V2MoNi (space group P4/mmm) was studied in r²SCAN, where its formation enthalpy equals -0.07 eV atom⁻¹.
Within vdW-DF-C09, C10H6Cl2AgI4N2 (space group #2) (remark: doubtful: it includes the strain energy of another functional's geometry) is found to have a formation enthalpy of 0.03 eV atom⁻¹.